Task: estimate the ωB97M(2)//PBE0-D3(BJ) result for the gas-phase reaction Al(CH3)3 → Al(CH2)(CH3) + CH4 (remark: not checked against measurements).
Answer: enthalpy change for the reaction at 298 K 259.2 kJ mol⁻¹